{"formula": "BaPdPO6", "sg": "#149", "xc": "r2SCAN", "density of states within about 0.2 eV of the Fermi energy [states/eV per atom]": 0.548}
{"formula": "Ni6AlSi", "sg": "#123", "xc": "r²SCAN+rVV10", "density of states within about 0.2 eV of the Fermi energy [states/eV per atom]": 0.579, "spin polarization near E_F [%]": -65.78, "highest spin magnetic moment among all atomic sites [Bohr magnetons]": 0.251}